Computed values

thermal ALD of NiSi on Ni/Si-terminated NiSi(111) from Ni(dmap)2, then SiH4 (doses: 10 Pa for 2 s then 100 Pa for 10 s, with 5 s purges, dmap: 1-dimethylamino-2-propoxide) was studied in a mean-field microkinetic model on RPBE//rev-vdW-DF2 (worse than guessing on published processes) (remark: this model missed its lab check; the precursor already loosens a ligand as it lands; the model has no sink for the precursor's carbon, so any that stays limits growth; saturation is unsure, as dense layers rebuild the surface; no growth of NiSi, with solid SiO2 favoured; that may be false, as this functional puts deposition too far uphill; not yet steady), where its net number of Ni atoms deposited per unit area per cycle at 200 °C equals 0.010 atoms/nm², its net number of Si atoms deposited per unit area per cycle at 200 °C equals 0.011 atoms/nm², its net number of Ni atoms deposited per unit area per cycle at 300 °C equals 0.00 atoms/nm², its net number of Si atoms deposited per unit area per cycle at 300 °C equals 0.019 atoms/nm², its net number of Ni atoms deposited per unit area per cycle at 400 °C equals 0.015 atoms/nm² and its net number of Si atoms deposited per unit area per cycle at 400 °C equals 0.031 atoms/nm².